Calculations on GaSb [F-43m, no. 216] ((111)[11-2] shear at a constant hydrostatic pressure of 4 GPa, other stress components relaxed, stress and strain relative to the hydrostatic state) with r2SCAN yield a bond distance r_Ga–Sb (bond with the largest elongation, shear strain 17.5%) of 2.631 Å, a bond distance r_Ga–Sb (bond with the largest elongation, shear strain 21%) of 2.636 Å, a bond distance r_Ga–Sb (bond with the largest elongation, shear strain 24.5%) of 2.640 Å, a bond distance r_Ga–Sb (bond with the largest elongation, shear strain 26.3%) of 2.643 Å, a bond distance r_Ga–Sb (bond with the largest elongation, shear strain 28%) of 2.646 Å and a bond distance r_Ga–Sb (bond with the largest elongation, shear strain 29.8%) of 2.648 Å. With HSE06 on r2SCAN geometries, we obtain for a Zn atom (bonded to 4 O; 3.83 Å from the defect) at interstitial H (charge -1; as a hydroxyl; nearest metals Ga at 2.4 Å, Zn at 2.6 Å, Zn at 2.7 Å, Zn at 2.8 Å and Zn at 2.8 Å) in Ga-Zn-O in the amorphous phase (Ga:Zn at. ratio 1:5) (remark: such values missed their lab check; a learned potential made the glass; metals trap two of the electrons, and in HSE06 such forms are almost never as stable as charge +1; includes a lasting rearrangement of the glass) a C_Q (e²qQ/h) of ⁶⁷Zn of 18.3 MHz. With r2SCAN, we obtain for an O atom (bonded to 1 In, 1 Ga and 1 Zn; 3.26 Å from the defect) at an O vacancy holding one H (charge +1; as H on metal; the missing O was bonded to 1 In, 1 Ga and 1 Zn; nearest metals Ga at 1.8 Å, Zn at 2.3 Å, In at 2.6 Å, Ga at 3.2 Å and Zn at 3.3 Å) in amorphous mixed oxide of indium, gallium and zinc in the atomic proportions 1:2:1 (remark: not checked against measurements; a learned potential made the glass; without the cell's charged background, about 0.2 eV higher per unit of positive charge; with the core hole its sign may differ) an O 1s XPS binding energy shift (initial-state approximation) referenced to the mean of all O sites in the defect-free film of 0.19 eV and an initial-state contribution to the O 1s binding energy shift, referenced to the same atom with no defect present of 0.23 eV. With HSE06, we obtain for the point defect Ag_Al in Al7BN8 [Cm, no. 8] (ordered-alloy cell, site 4b, N coordination number 4, mean interatomic distance to these N atoms 1.90 Å) a lowest charge state that is stable of -2 e. Calculations on Sb interstitial in amorphous SiBCN with an H content of 8% (+1 charge state, Fermi level at the middle of the gap, averaged over supercells using the most stable site in each) with r2SCAN (remark: not checked against measurements; the glass is a bond-switching model; the guest binds to a flaw of the glass in some cells; the glass settled further in some cells; charge or spin leaves the guest in some cells) yield an E_sol (ref. bulk Sb) of 1.71 eV and a solution energy relative to an isolated Sb atom of -0.83 eV. With r2SCAN on r2SCAN+rVV10 geometries, we obtain for 2H-WSe2 (P63/mmc) substitutionally doped with tellurium to 6.7×10²⁰ cm⁻³ (2.08% of the selenium sites) (layered bulk, periodic dopants (q = 0), undoped r2SCAN+rVV10 cell, w/o SOC) (remark: not checked against measurements) a number of free carriers per dopant atom in the host bands of 0.00. With TASK on r2SCAN geometries, we obtain for hexagonal wurtzite CdS (P6₃mc) containing 2.8×10²⁰ Br per cm³ on S sites, 1.39% of them (ordered neutral dopants, r2SCAN+rVV10 lattice parameters of the pristine host, spin-orbit coupling neglected) (remark: not checked against measurements) a free-electron density normalized to the dopant density (n/N_dop) of 1. Calculations on the oxidation of the Ge-Ge bond in the Ge(GeH3)(SiH3)(OH)-GeH3 cluster (a model for SiGe) by CH3C(O)OOH in aqueous medium (single-step oxidation in 1 M etchant, 3 extra water molecules treated explicitly) with PBE0-D3(BJ)/SMD//B3LYP-D4 (remark: this method missed its lab check; ωB97M-V's barriers for Ge and SiGe are far above those from measured etch rates) yield a base-10 logarithm of the per-bond Eyring rate in s⁻¹ at 25 °C and an etchant concentration of 1 mol L⁻¹ of -6.0. With r2SCAN+rVV10, we obtain for dicobalt hexacarbonyl tert-butylacetylene adsorbed on Si0.5Ge0.5(100)-(2×1), with one Cl on each dimer atom (coverage 0.41 per nm², intact) (remark: not checked against measurements; one random arrangement of the alloy) an adsorption energy, negative when adsorption is favourable of -0.63 eV. Calculations on the F_O-Sr_Hf complex in ordered Hf0.5Zr0.5O2 [Pc, no. 7] (-1 charge state, polar o-phase, Hf and Zr ordered on alternate (001) planes, O site with O–Hf = 2.04–2.13 Å (×2) and O–Zr = 2.17 Å (×1)) with r2SCAN yield a QTAIM charge of a single O atom 2.9 Å away from the defect centre of -1.32 e, a QTAIM charge of a single O atom 3.0 Å away from the defect centre of -1.33 e, a QTAIM charge of a single O atom 3.1 Å away from the defect centre of -1.32 e, a QTAIM charge of a single O atom 3.2 Å away from the defect centre of -1.35 e, a QTAIM charge of a single O atom 3.3 Å away from the defect centre of -1.34 e and a QTAIM charge of a single O atom 3.4 Å away from the defect centre of -1.33 e. With PBEsol on rescaled r2SCAN geometries, we obtain for a suspended 1.33 nm diameter [110]-oriented nanowire of Al3Ti [I4/mmm, no. 139] (D0₂₂ structure, 48 atoms per repeat, Al36Ti12) (remark: not checked against measurements) an energy per atom relative to the bulk crystal at 0 K of 0.556 eV atom⁻¹ and an excess energy per unit nominal surface area at 0 K of 1.90 J m⁻². Calculations on Tc at the Hf position in baddeleyite-type HfO$_{2}$ (charge -1, spin 1, about C1 symmetry, nucleus: Tc with 6 O at 2.00 to 2.23 Å, part of the defect and with the most spin) with r2SCAN on HSE06 geometries (remark: transition-metal guests' couplings missed their lab check; the orbital term is left out, and may be large) yield an a_iso for technetium-99 of -358 MHz and a ⁹⁹Tc dipolar hyperfine constant b (A∥ = a + 2b) of 69.9 MHz.